Calculated properties

We ran hybrid DFT (HSE06) on NaCaSb in F-43m and found that its theoretical energy band gap is 2.20 eV. We ran RPBE harmonic vibrations on the Ag3Cu/Pt/Au(111) system at a strain of −0.2% and a temperature of 190 °C and found that its metal–CO stretching wavenumber at the top site is 394 cm-1 and its C–O stretching frequency of atop CO is 2018 cm-1. We ran DFT (r2SCAN) on TiNbPt8 in R-3m and found that its mass per unit volume is 18.39 g/cm³, its formation energy with respect to competing phases is 30 meV per atom, its E_coh is 6.32 eV per atom and its total density of states (TDOS) at E_F is 0.55 per eV per atom. When Hf3Nb2B6 in Cmmm is calculated with DFT (r2SCAN), the volume is 11.5 A^3/atom. When HgTh(AsO4)2 in I-4m2 is calculated with r2SCAN+rVV10, the theoretical energy band gap is 2.69 eV. We ran r2SCAN+D4 on ThNBr in P4/nmm and found that its mass per unit volume is 8.41 g/cm³ and its formation energy with respect to competing phases is -335 meV per atom. When MoS2: monolayer MoS2 with 4 O added, structure 34ced9 is calculated with DFT (r2SCAN), the net change in energy since the start is -0.62 eV. We ran rev-vdW-DF2 on K2Tl2OBr2 in I4/mmm and found that its volume is 32.6 A^3/atom.